With ωB97M-V//ωB97X-D3(BJ), we obtain for the gas-phase dissociative electron attachment e⁻ + GaH(NEtMe) → GaH + NEtMe⁻ (remark: not checked against measurements) a thermodynamic threshold (T = 0 K) of 0.94 eV.